r²SCAN predicts that lattice diffusion of Ir in fcc Rh (remark: this method missed its lab check) has a migration energy of the Ir–vacancy pair on Rh sites of 2.29 eV.